Simulation summary

We ran a collision-limit estimate on PBE0-D3(BJ) on the gas-phase reaction TiCl2(NH2)2 → TiCl(NH2)2 + Cl (remark: not checked against measurements) and found that its log10 of an upper bound on the high-pressure rate constant in s⁻¹ at 200 °C is -28.0, its log10 of an upper bound on the high-pressure rate constant in s⁻¹ at 300 °C is -20.2 and its log10 of an upper bound on the high-pressure rate constant in s⁻¹ at 400 °C is -14.7.
We ran r2SCAN meta-GGA on a freestanding 1.89-nm-thick (110)-oriented thin film of rhodium aluminide [Pm-3m] (number of atomic layers N = 9) and found that its density of states at the Fermi level is 0.264 states/(eV atom).